First-principles data

reaction AlH3(N(CH3)3)* → AlH3* + N(CH3)3* on Al/Sc-terminated Al3Sc(111) precovered with 6.9 Cl per nm², 1.16 nm² cell by harmonic transition-state theory on optB88-vdW//rev-vdW-DF2 (remark: the same calculation in rev-vdW-DF2 missed its lab check on clean surfaces' barriers; an adsorbed state may be short-lived; it may split as it lands; only an estimate, as no saddle converged; may be too fast, as any rise to the separated fragments isn't counted) => log10 of the forward rate constant in s⁻¹ (200 °C) 6.2, log10 of the forward rate constant in s⁻¹ (300 °C) 7.5, log10 of the forward rate constant in s⁻¹ (400 °C) 8.5
reaction Ni(Me-amd)2* → Ni(CH3NC(CH3)NCH2)(Me-amd)* + H* on Ni/Si-terminated NiSi(111) precovered with 2.6 H per nm², 1.54 nm² cell, Me-amd: N,N'-dimethylacetamidinate by rev-vdW-DF2 => C-H distance in the transition state (breaking bond) 1.66 Å, magnitude of the transition state's imaginary frequency (rigid slab) 760 cm-1, net Bader charge on the adsorbate in the transition state -1.55 e, zero-point correction to the forward barrier -0.16 eV
monoclinic hafnium oxide (P21/c), lutetium replacing hafnium neighboring tin replacing hafnium (LuHf–SnHf), charge 0, spin 1/2, about C1 symmetry, nucleus: O with 1 Sn at 2.01 Å, 1 Hf at 2.10 Å, 1 O at 2.24 Å and 1 Lu at 2.39 Å, 2.24 Å from the atom with the most spin by r2SCAN on HSE06 geometries => quadrupole coupling eQVzz/h of ¹⁷O 6.40 MHz, net spin on the atom (in its Voronoi cell) 0.361 electrons
CuAu-I ordered In0.5Ga0.5As, sulfur replacing arsenic neighboring zinc replacing gallium (SAs–ZnGa), In and Ga in alternate (001) planes (the real alloy is mostly random), charge 0, Cs symmetry, atom: the defect's S, with 1 Ga, 1 Zn and 2 In as neighbours by PBEsol at r2SCAN's lattice => single-atom (Einstein) wavenumber (stiffest axis, with all other atoms held, 64-site cell, one k-point) 239 cm-1